Compound	System	measured	Functional	Result
cubic GeTe	-	GeTe (R3m): bulk modulus = 49.9 GPa	CHGNet 0.3.0 (machine-learned potential)	bulk modulus B 45 GPa
SmSI-type ClHfN	+0.8% biaxial strain in the (0001) plane	-	PBE+D3(BJ)	lowest zone-centre optic mode frequency (negative when imaginary) 105.9 cm-1; mean electronic dielectric constant ε_∞ 5.154